[GGA-PBE] tetragonal CoNiAl2 intermetallic in P4/mmm, ruthenium dopant on a cobalt site, 1 out of 8 (remark: doubtful: it includes the strain energy of another functional's geometry): substitution energy = -0.29 eV